Calculated properties

At the r²SCAN level, orthorhombic YCuS2 [Pnma, No. 62] shows an electronic permittivity of 7.11, an ionic permittivity of 7.30, a refractive index of 2.67, a birefringence of 0.179, a reflectance below the gap of 0.207 and an electronic polarisability of 13.3 Å³ per formula unit.